Calculated properties

When aqueous HF2⁻ attack on the Si-H bond of SiH2(SiH3)-H, a cluster model of silicon, in the presence of NH4⁺ (extra explicit H2O: 3, etchant: 1 mol/L, preassociated, mechanism: associative) is calculated with DLPNO-CCSD(T)/CBS//B3LYP-D4 plus ωB97M-V/SMD solvation (remark: this method missed its lab check), the largest free energy barrier at 25 °C measured from the reactants or any preceding minimum is 85.1 kJ mol⁻¹ and the log10 of the per-bond transition state theory rate in s⁻¹ at 25 °C with 1 M preformed etchant complex is -2.1.

When the reaction IrO(CH2CHCH2)* → IrO* + CH2CHCH2* on Ir(100) is calculated with optB88-vdW//rev-vdW-DF2 (remark: this method puts whole depositions too far uphill), the energy of reaction with all species adsorbed separately is -1.00 eV.

We ran LC-ωPBE-D3(BJ)/SMD//B3LYP-D4 on the wet-etch step hydrolysing the Ge-H bond of Ge(SiH3)3-H (SiGe cluster model) with water and assisting H3PO4 (direct reaction in 1 M etchant without forming an adduct, 3 extra explicit solvent waters) (remark: this method missed its lab check) and found that its Gibbs energy change ΔG for forming the prereaction complex from the separated reactants at 25 °C is 31.4 kJ mol⁻¹, its relative Gibbs free energy of the TS for Ge–O formation, Ge–H cleavage and H transfer at 25 °C (separated reactants = 0) is 152.6 kJ mol⁻¹ and its relative free energy of the product complex (PC) at 25 °C, with the sum of the isolated reactants set to zero is 42.2 kJ mol⁻¹.

When a shorted capacitor of polar (Pca21) Hf0.5Zr0.5O2 (001) on Ti-ended TiN(111) and under Ta(110) (8 cation planes thick, ordered alloy, rock-salt TiN and bcc Ta strained to fit the film, abrupt single-domain model, polarization counted from cubic fluorite, at the bottom electrode) is calculated with RPBE on r²SCAN+rVV10 geometries (remark: the same calculation in r2SCAN+rVV10 missed its lab check; includes any change in the interface's bonding), the switching-induced shift of the electron injection barrier (P away from minus toward the electrode) is 0.54 eV.